Task: estimate the RPBE result for P at an Co lattice site, (0001)⟨11-20⟩ edge dislocation, in cobalt [P63/mmc] (Burgers vector 1/3⟨11-20⟩, line along ⟨1-100⟩, glide plane (0001), one defect per 8.7 Å of line).
Answer: P nearest-neighbour distance in bulk 2.50 Å, Löwdin atomic charge on P (bulk) -0.54 e and Hirshfeld magnetic moment of P in the bulk 0.06 μ_B

Q: What does r2SCAN give for P substituting for Si at the C core of a 90° Shockley partial in silicon carbide [F-43m] (Burgers vector 1/6⟨112⟩, line along ⟨110⟩, glide plane (111), core structure: glide set, with the double-period reconstruction, one defect per 12.3 Å of line)?
A: The distance between P and its closest neighboring atom at the core, charge +1 is 1.77 Å, the Loewdin partial charge of the phosphorus atom at the dislocation core, for overall defect charge +1 is 1.30 e, the distance r from the core center, most stable site, charge state +1 is 3.1 Å and the excess Voronoi cell volume in the defect-free core at its preferred segregation site (charge state +1) is -4.2 %.